DFT results

We ran DFT (PBEsol) on YNi2Si2 (space group I4/mmm, no. 139) (+0.75% equibiaxial strain in (001)) and found that its density of states within about 0.2 eV of the Fermi energy is 0.590 states/eV per atom, its energy difference ΔE with respect to the unstrained lattice is 1.135 meV/atom and its half-trace of the in-plane stress tensor (compression negative) is 1.718 GPa.
When MnPdPt2Ni4 (space group Pmm2, no. 25) is calculated with TPSS, the density of states within about 0.2 eV of the Fermi energy is 1.202 states/eV per atom, the spin polarization near the Fermi level is -41.93 % and the largest atomic spin magnetic moment is 3.514 Bohr magnetons.
When CuBi2TiO6 (space group P4mm, no. 99) is calculated with PBE+D3(BJ), the density of states within about 0.2 eV of the Fermi energy is 0.280 states/eV per atom, the spin polarization near the Fermi level is -98.92 % and the largest atomic spin magnetic moment is 0.604 Bohr magnetons.
We ran DFT (PBE) on Au3Pd (space group Pmmn, no. 59) and found that its density of states within about 0.2 eV of the Fermi energy is 0.296 states/eV per atom.